Calculated properties

Pd3PtGe2Si2 in Pm | MACE-MPA-0 (machine-learned potential) | B_0 132 GPa
YNbO4 in P21 | r²SCAN | B_0 142 GPa